DFT results

Hf₂CuSi₄ (171) (space group Cmcm, orthorhombic) | r2SCAN+rVV10 | workfunction: 4.51 eV
MnAu8 (space group I4/mmm), (301) surface | r2SCAN+rVV10 | workfunction: 5.09 eV
PtTe (space group R-3m), (0001) surface | r2SCAN+D4 | workfunction: 4.72 eV
Fe₂CoB₂ (041) (space group Cmmm, orthorhombic) | DFT (r2SCAN) | workfunction: 4.75 eV
Mg₃Ag (303̄1) (space group P6₃/mmc, hexagonal) | DFT (r2SCAN) | workfunction: 3.87 eV
Co₈Ge (301) (space group I4/mmm, tetragonal) | DFT (r2SCAN) | workfunction: 4.92 eV
SrNiAs2 (space group Cmcm), (111) surface, no spin | r2SCAN+rVV10 | workfunction: 3.99 eV
TaVB₃ (170) (space group Cmcm, orthorhombic) | DFT (r2SCAN) | workfunction: 4.52 eV
NbSi (111) (space group Cmcm, orthorhombic) | DFT (r2SCAN) | workfunction: 4.45 eV
Mg3TaIr4 (space group P4/mmm), (112) surface | DFT (r2SCAN) | workfunction: 4.52 eV
CaIrSn2 (space group Cmcm), (041) surface | DFT (r2SCAN) | workfunction: 3.69 eV
Zr3Bi (space group I-4), (001) surface | DFT (r2SCAN) | workfunction: 3.52 eV
CaZrMn₄Si₄ (001) (space group P4/mmm, tetragonal) | DFT (r2SCAN) | workfunction: 2.17 eV
Ir₃Cu (110) (space group Pm3̄m, cubic) | DFT (r2SCAN) | workfunction: 5.02 eV
super-Cmcm indium(III) antimonide (001), alternative slab cut | r2SCAN+rVV10 | workfunction: 4.64 eV [experimental value: InSb (zinc blende, F-43m): work function 4.77 eV]
ReNi (201) (space group P4/mmm, tetragonal) | DFT (r2SCAN) | workfunction: 4.94 eV
Hf₄GaSi (102) (space group P4/mcc, tetragonal) | DFT (r2SCAN) | workfunction: 3.66 eV
MgZr₃ (210) (space group Pm3̄n, cubic) | DFT (r2SCAN) | workfunction: 3.73 eV
Sr₅Rh₁₄B₁₀ (113) (space group Fmmm, orthorhombic) | DFT (r2SCAN) | workfunction: 3.11 eV
Mg₂In₆Sn (112̄) (space group P1̄, triclinic) | DFT (r2SCAN) | workfunction: 3.88 eV
Sr₂RuN₂ (110) (space group I4/mmm, tetragonal) | DFT (r2SCAN) | workfunction: 3.18 eV
Li₂CuSn₂ (116) (space group I4₁/amd, tetragonal) | r2SCAN+rVV10 | workfunction: 4.07 eV
Fe₅Co₄Ge (312̄) (space group C2/m, monoclinic) | DFT (r2SCAN) | workfunction: 4.80 eV
La4GaTe3 (space group P2/c), (010) surface | DFT (r2SCAN) | workfunction: 2.93 eV